DFT results

With r²SCAN, we obtain for NbNa3O8 (#121) a lowest zone-center optical phonon frequency (negative if imaginary) of -62.33 1/cm, an orientationally averaged electronic relative permittivity εr,∞ of 2.754 and a directionally averaged long-wavelength refractive index of 1.660.

Calculations on SrCd2YTe4 (Imma) (Imma order with 62% unlike pairs) with GGA-PBEsol yield a volume of 30.0 Å3/atom.

Calculations on Cd3Zn3TeS3Se2 (Cm) with GGA-PBEsol yield a volume of 24.3 Å3/atom.

Calculations on GaY2CdO (#123) with r2SCAN-L yield a volume of 20.4 Å3/atom.

With mBEEF, we obtain for CaBaSb (#129) a volume of 38.0 Å3/atom.

With r²SCAN, we obtain for GaAl4SbAs4 (Imm2) a CBM effective mass of 0.34 mₑ.

With mTASK, we obtain for MnMgSe2 (#115) (-1% (001) biaxial strain) a hole effective mass (harmonic mean over directions) of 0.531 mₑ.

Calculations on RuBC (P21/m) with optB86b-vdW yield a near-Fermi-level density of states (DOS, window half-width ≈ 0.4 eV) of 0.424 states/eV per atom.

Calculations on filled skutterudite Ru4LaSb12 (uniaxial ε_[001] = +1.5%, ε⊥ = 0) with r²SCAN yield a near-Fermi-level density of states (DOS, window half-width ≈ 0.4 eV) of 0.518 states/eV per atom, a strain energy per atom of 3.356 meV/atom and a uniaxial stress (tension positive) of 2.983 GPa.

Calculations on Al4Ga2As3Sb3 (#156) with HSE yield a computed Eg of 0.61 eV.

With SOGGA11, we obtain for In3Au3Ni3Pd (#156) a near-Fermi-level density of states (DOS, window half-width ≈ 0.2 eV) of 0.571 states/eV per atom.

With PBEsol+D3(BJ), we obtain for tetragonal BiOBr (P4/nmm) (-4.5% biaxial strain in the (001) plane) a CBM effective mass of 0.34 mₑ.

Calculations on BaBF5 (#31) with rSCAN (remark: doubtful: it includes the strain energy of another functional's geometry) yield an E_f of -3.64 eV per atom.

Calculations on GaIn3P3As (#8) with PET-OMAD-S (machine-learned potential) yield a volume of 24.7 Å3/atom.

Calculations on a two-dimensional structure of tin monosulfide (lattice fixed to that of SnSe) with r²SCAN (remark: doubtful: it relaxed to a cell whose proportions differ from the given one's by over 8%) yield a hole effective mass (harmonic mean over directions) of 1.028 mₑ.

Calculations on Au6GdSi2 (#123) with HSE (remark: doubtful) yield a near-Fermi-level density of states (DOS, window half-width ≈ 0.2 eV) of 0.277 states/eV per atom.